gaseous Si(OMe)3(Me-amd), name: (N,N'-dimethylacetamidinato)trimethoxysilane
functional: B2GP-PLYP-D3(BJ)//ωB97X-D3(BJ)
remark: not checked against measurements; the ion is at best metastable; a dipole-bound anion wouldn't show in this basis
EA_adiab: -0.66 eV

gaseous CoCl2(AsH3), name: (arsine)dichlorocobalt
functional: ωB97M-V//ωB97X-D3(BJ)
remark: not checked against measurements
AEA (anion consists of loosely bound fragments): 2.18 eV

gaseous ZrO2, name: zirconium dioxide
functional: r2SCAN-D4//ωB97X-D3(BJ)
EA_adiab: 1.59 eV

gaseous SnMe3(NiPr2), name: (diisopropylamido)trimethyltin
functional: PBE0-D3(BJ)//ωB97X-D3(BJ)
remark: not checked against measurements; the ion is at best metastable
EA_adiab: -0.51 eV
anion VDE: 0.94 eV

gaseous CuCl(NMe3), name: chloro(trimethylamine)copper
functional: r2SCAN-D4//ωB97X-D3(BJ)
remark: not checked against measurements; the ion is at best metastable; a dipole-bound anion wouldn't show in this basis
AEA (anion consists of loosely bound fragments): -0.32 eV

gaseous BMe2Ph, name: dimethyl(phenyl)borane
functional: ωB97M-V//ωB97X-D3(BJ)
remark: not checked against measurements; more diffuse functions might bind the anion more
EA_adiab: 0.03 eV
anion VDE: 0.18 eV

gaseous SbH(iPr)2, name: hydridodiisopropylantimony
functional: ωB97M-V//ωB97X-D3(BJ)
remark: not checked against measurements; the ion is at best metastable
EA_adiab: -0.69 eV
anion VDE: 0.40 eV

gaseous WOCl3(thf), name: trichlorooxo(tetrahydrofuran)tungsten
functional: ωB97M-V//ωB97X-D3(BJ)
remark: not checked against measurements; a ground state's spin is unsure
EA_adiab: 1.68 eV

gaseous Hf(vinyl)(NMe2)3, name: tris(dimethylamido)(vinyl)hafnium
functional: PBE0-D3(BJ)//ωB97X-D3(BJ)
remark: not checked against measurements; the ion is at best metastable
EA_adiab: -0.25 eV
anion VDE: 0.35 eV

gaseous Cr(CO)3(PF3), name: tricarbonyl(trifluorophosphine)chromium
functional: ωB97M-V//ωB97X-D3(BJ)
remark: not checked against measurements
EA_adiab: 1.82 eV

gaseous TeMePh, name: methyl(phenyl)tellurium
functional: B2GP-PLYP-D3(BJ)//ωB97X-D3(BJ)
remark: not checked against measurements; the ion is at best metastable
AEA (anion consists of loosely bound fragments): 0.02 eV
vertical photodetachment energy of the anion (loosely associated fragments): 2.14 eV